crystal	space group	functional	remark	NaFe2BiO6–NaTi2BiO6 mixing energy (R3 endmembers as reference) [meV/atom]
rhombohedral NaTiFeBiO6	R3	DFT-r2SCAN	doubtful: the cell and its end members may not have kept one structure	44.09